formula; case; method; result
Hf0.5Zr0.5O2:Sr (Pca2₁, 3.12% cation-site substitution, 1.56% of O sites vacant for charge balance); fully relaxed, one Zr16Hf15SrO63 SQS, lowest unconstrained polarization switching pathway found for 32 f.u.; r2SCAN+rVV10; "V/N_cation at the transition state 33.76 Å³; theoretical E_gap (at the transition state) 4.52 eV"
polar orthorhombic ZrO2 with Ce substituting for 6.25% of the cations; (001) layer under equibiaxial strain of -3%, one Zr30Ce2O64 special quasi-random cell, domain-wall-free switching through Pbcm with oxygen displaced across the cation layers; r2SCAN+rVV10; "V/N_cation at the transition state 32.93 Å³; theoretical E_gap (at the transition state) 2.37 eV"
zinc-blende AlN co-doped with 8.33% Zn on the cation sublattice and 8.33% O on the anion sublattice; cell and ions relaxed to zero stress, single Al44Zn4N44O4 SQS cell; r2SCAN+rVV10; V per cation 20.97 Å³
ZrO2:Mg (Pca2₁, 3.12% cation-site substitution, 1.56% of O sites vacant for charge balance); biaxially strained (+2%) (111) film, single Zr31MgO63 SQS, coherent polarization reversal through the tetragonal structure; r2SCAN+rVV10; "V/N_cation at the transition state 34.43 Å³; theoretical E_gap (at the transition state) 4.33 eV"